Simulation summary

Calculations on Ti on Si's site (2.5 Å into the amorphous SiO2 from the electrode's outer plane; nearest its centre are Ti at 0.0 Å, O at 1.9 Å and O at 1.9 Å) in a stack of amorphous SiO2 between Mo(110) electrodes with 1.8 more O per nm² with PBEsol on r2SCAN geometries (remark: atoms' shifts narrowly missed their lab check; one small model of the interface; the stack has a lower, rebuilt form; includes a wider rearrangement of the stack) yield an initial-state Mo 3d BE with the defect minus that without it, for one atom 3.1 Å from the defect center of 0.04 eV, an initial-state Mo 3d BE with the defect minus that without it, for one atom 3.5 Å from the defect center of 0.08 eV, an initial-state O 1s BE with the defect minus that without it, for one atom 3.6 Å from the defect center of -0.01 eV, an initial-state Mo 3d BE with the defect minus that without it, for one atom 3.7 Å from the defect center of -0.22 eV, an initial-state Mo 3d BE with the defect minus that without it, for one atom 3.9 Å from the defect center of 0.25 eV and an initial-state O 1s BE with the defect minus that without it, for one atom 3.9 Å from the defect center of 0.54 eV.